Simulation summary

When AlCo2Sn2 [P-3m1] (+2% (10-10) biaxial strain) is calculated with PET-OMAD-S (machine-learned potential), the elastic strain energy is 8.485 meV atom⁻¹ and the mean biaxial stress (tension positive) is 4.354 GPa.
We ran r2SCAN on AlIn5N4P2 [P3m1] (uniaxial strain ∥ [11-20]: +1%) and found that its mean transverse normal strain is -0.315 %.
We ran WC on AlAuTi2 [I4/mmm] (using the Hf2AuAl cell parameters) and found that its magnetic moment is 0.36 μ_B/atom.
When Ag2Hf5Ta [P-4m2] (+2.4% uniaxial deformation along [001], cell otherwise fixed) is calculated with PBEsol, the D(E) averaged from about 0.2 eV below to about 0.2 eV above EF is 0.937 states/eV per atom, the elastic strain energy is 8.999 meV atom⁻¹ and the tension-positive uniaxial stress is 5.973 GPa.
When C22H14N2O2S [C2/c] (-0.8% (100) biaxial strain) is calculated with PBE0-1/3, the calculated Eg is 3.85 eV.
When CmO2 [Fm-3m] is calculated with r2SCAN, the largest on-site spin moment is 5.960 μ_B.
When GaInNb2Pd4 [Pmmm] (shear strain of +2.25% between the [001] and [100] directions) is calculated with PBEsol, the D(E) averaged from about 0.2 eV below to about 0.2 eV above EF is 0.639 states/eV per atom, the elastic strain energy is 2.353 meV atom⁻¹ and the stress in shear is 2.127 GPa.
When Cu5S [C2/m] is calculated with optB86b-vdW (remark: doubtful: it includes the strain energy of another functional's geometry), the E_form is 0.05 eV atom⁻¹.
We ran rVV10 on C8H18As2O4 [C2/m] (at 4 GPa) (remark: doubtful) and found that its hole effective mass (harmonic mean over directions) is 3.037 m0.
When BaMoSe3 [P63/mmc] is calculated with PET-OMat-S (machine-learned potential), the Hill shear modulus is 10.92 GPa, the E_Hill is 30.25 GPa, the elastic modulus C11 is 64.18 GPa, the elastic modulus C12 is 33.41 GPa, the elastic modulus C13 is 26.33 GPa and the elastic modulus C33 is 95.97 GPa.
We ran SevenNet-0 (machine-learned potential) on BaS3Sn [Pm-3m] (pressurized to 12 GPa) and found that its mean atomic volume is 22.7 A^3/atom.
When Pt4S3Se7Ti [P3m1] is calculated with GFN1-xTB (tight binding) (remark: doubtful: it relaxed to a cell whose proportions differ from the given one's by over 8%), the mean atomic volume is 17.6 A^3/atom.
When FeGeSc [I4/mmm] (ferromagnetic (100) sheets with alternating magnetization) is calculated with PBEsol, the magnetic moment is 0.00 μ_B/atom.
When Ag4Co3IrTe8 [R-3m] (-1% (0001) biaxial strain) is calculated with MACE-MPA-0 (machine-learned potential), the elastic strain energy is 1.636 meV atom⁻¹ and the mean biaxial stress (tension positive) is -1.031 GPa.
When Y2OsPt3Si4 [P-4m2] (+2.4% biaxial strain in the (001) plane, other dimensions held) is calculated with PBEsol, the D(E) averaged from about 0.2 eV below to about 0.2 eV above EF is 0.322 states/eV per atom, the elastic strain energy is 22.83 meV atom⁻¹ and the mean biaxial stress (tension positive) is 8.650 GPa.
We ran PBEsol on Ca4NiO6 [R-3c] and found that its lowest optical-branch frequency at the BZ center (negative for an imaginary mode) is 118.5 1/cm.
We ran r2SCAN+D3(BJ) on Ga2InS4 [Pm] and found that its lattice constant a is 6.434 Å, its unit-cell edge length b is 3.611 Å, its lattice constant c is 12.31 Å, its crystal density is 4.488 g/cc, its ⟨dNN⟩ is 2.389 Å and its ∠(a, c) of the conventional cell is 98.41 °.
We ran PBEsol on LuGeSi [Cmcm] (on the lattice of YGeSi) and found that its ⟨dNN⟩ is 2.682 Å and its average nearest-neighbor distance at the 10-coordinate Lu site is 2.996 Å.
We ran MS1 on BaLa4Y4 [I4/mmm] (using the BaEu4Y4 cell parameters) and found that its D(E) averaged from about 0.2 eV below to about 0.2 eV above EF is 1.446 states/eV per atom.
In experiments on Be2C (Fm-3m), the formation enthalpy is -28 kcal/mol (cubic). When Be2C (diberyllium carbide) [Fm-3m] is calculated with PBEsol, the E_form is -0.27 eV atom⁻¹.
We ran DSH on CdMg2S4Zn [P3m1] (+2.4% (0001) biaxial strain) and found that its calculated Eg is 3.71 eV.
We ran r2SCAN on RhSn2 [I4/mcm] (+1% biaxial strain in the (001) plane) and found that its D(E) averaged from about 0.2 eV below to about 0.2 eV above EF is 0.368 states/eV per atom and its mean biaxial stress (tension positive) is 2.170 GPa.
When TiNbRh6Tl4 [Cmmm] is calculated with PET-MAD-S 1.6 (machine-learned potential), the E_form is -0.25 eV atom⁻¹.
We ran HSE06 on Eu4OSb2 [I4/mmm] (+0.8% (001) biaxial strain) and found that its calculated Eg is 0.00 eV.
When Ga2S5Sb2Se [C2] is calculated with PBEsol, the polycrystalline transverse sound velocity is 1.839 km/s and the elastic Debye temperature θD is 211.6 K.
When C2PtTb [Amm2] (uniaxial strain ∥ [100]: -2%) is calculated with PBEsol, the magnetic moment is 1.44 μ_B/atom.
We ran PBEsol on VAsSiO [Pmma] and found that its magnetic moment is 0.33 μ_B/atom.
We ran SevenNet-l3i5 (machine-learned potential) on SrCaS2O8 [R-3] and found that its E_form is -2.18 eV atom⁻¹.
When Hf2Ir5Mn [Amm2] is calculated with vdW-DF-cx, the magnetic moment is 0.41 μ_B/atom.
We ran r2SCAN on Br6InTi [R-3] and found that its bulk modulus B0 is 25 GPa.
We ran SCAN+rVV10 on Al4Co8Nb3Ti [Pm-3m] and found that its D(E) averaged from about 0.4 eV below to about 0.4 eV above EF is 0.311 states/eV per atom, its spin polarisation of the electronic states near the Fermi level is 89.32 % and its largest on-site spin moment is 1.095 μ_B.
We ran r2SCAN-L on CaMn2NP [Cmcm] and found that its magnetic moment is 0.49 μ_B/atom.